At the r²SCAN level, the (0001) Zr3O surface in R-3c (top layer 3 Zr, then O) shows a work function φ of 4.29 eV.